First-principles data

AlH$_3$* on Rh(111) | detailed balance with unit sticking on r2SCAN+rVV10//rev-vdW-DF2 (remark: the same calculation in rev-vdW-DF2 missed its lab check on binding energies; the slab's lower magnetic state isn't used) | log10 of the rate constant for desorption in s⁻¹ at 200 °C: -28.4 | log10 of the rate constant for desorption in s⁻¹ at 300 °C: -20.7 | log10 of the rate constant for desorption in s⁻¹ at 400 °C: -15.3